Computed values

Within DFT-PBE, Sr₂ZrPbO₆ (P4mm) (on the lattice of Sr2ZrTiO6) is found to have a mean distance to the closest neighbouring atom of 2.143 Å and an average nearest-neighbor distance at the 6-coordinate Pb site of 2.067 Å.

Within DFT-PBE, AgO₂ (Fd3̄m) (on the lattice of CuO2) is found to have a mean distance to the closest neighbouring atom of 2.070 Å and an average nearest-neighbor distance at the 6-coordinate Ag site of 2.070 Å.

Zr₃SiO₈ (P2/m) (on the lattice of Ti3SiO8) was studied in DFT-PBEsol, where its mean distance to the closest neighbouring atom equals 1.887 Å and its average nearest-neighbor distance at the 6-coordinate Zr site equals 2.016 Å.

Ba₂LaCu₂TlO₇ (Pmm2) (+1% uniaxial strain along [001], other dimensions held) was studied in DFT-r2SCAN, where its mean distance to the closest neighbouring atom equals 2.176 Å, its shortest Ba–X distance (X in the first shell) equals 2.622 Å and its maximum first-shell Ba–neighbour separation r_max equals 2.950 Å.

Within DFT-PBE, a sheet of FeSe (+1.5% biaxial strain in its plane) (remark: doubtful) is found to have a mean distance to the closest neighbouring atom of 2.307 Å, a distance between the outermost atomic planes of 2.712 Å, a shortest Fe–X distance (X in the first shell) of 2.307 Å and a maximum first-shell Fe–neighbour separation r_max of 2.640 Å.

Within DFT-PBEsol, YScSi₂O₇ (C2) (+3.6% shear strain between [010] and [100]) is found to have a mean distance to the closest neighbouring atom of 1.733 Å, a shortest Sc–X distance (X in the first shell) of 2.076 Å and a maximum first-shell Sc–neighbour separation r_max of 2.151 Å.

Within DFT-PBE, Cr₂HfCN₂ (I4/mmm) (+4.5% shear strain between [110] and [001]) (remark: not the ground state) is found to have a mean distance to the closest neighbouring atom of 2.054 Å, a shortest N–X distance (X in the first shell) of 1.994 Å and a maximum first-shell N–neighbour separation r_max of 2.301 Å.

Within DFT-PBEsol, ordered GaP₀.₂₅As₀.₅Sb₀.₂₅ (I4̄2m) (on the lattice of In4PAs2Sb) is found to have a mean distance to the closest neighbouring atom of 2.604 Å and an average nearest-neighbor distance at the 4-coordinate Ga site of 2.662 Å.

Within DFT-PBE, TlFeO₃ (R3̄c) (-3% biaxial strain in the (10-10) plane, other dimensions held) is found to have a mean distance to the closest neighbouring atom of 1.987 Å, a shortest O–X distance (X in the first shell) of 1.922 Å and a maximum first-shell O–neighbour separation r_max of 1.953 Å.

Within rev-vdW-DF2, CdGe₂SnO₅ (P3m1) (on the lattice of MgGe2SnO5) is found to have a mean distance to the closest neighbouring atom of 2.093 Å and an average nearest-neighbor distance at the 3-coordinate Cd site of 2.074 Å.

Within DFT-PBEsol, HfZn2 (Fd-3m) (on the lattice of HfW2) is found to have a mean distance to the closest neighbouring atom of 2.820 Å and an average nearest-neighbor distance at the 6-coordinate Zn site of 2.667 Å.

Within rev-vdW-DF2, Si₃H (P3̄m1) (+2% biaxial strain in the (0001) plane, other dimensions held) is found to have a mean distance to the closest neighbouring atom of 1.945 Å, a shortest Si–X distance (X in the first shell) of 1.506 Å and a maximum first-shell Si–neighbour separation r_max of 2.399 Å.